DFT results

According to MS2, rhombohedral Sb in R-3m (remark: doubtful) has a density of states N(E) averaged over approximately EF ± 0.4 eV of 0.203 states/eV per atom.

According to SevenNet-l3i5 (machine-learned potential), the (100) surface of Pd4S in P-421c (10.2 Å film) has a surface energy γ of 1.04 J m⁻².